DFT results

## the fcc Ir(111) / 3.5 C atoms per nm² / fcc Ir(111) junction, listed from the bottom up, close-packed rows parallel, the two leads aligned
r²SCAN results
remark: an idealized interface
q_Bader(C), interlayer average: -0.34 e
shortest C-Ir contact: 2.02 Å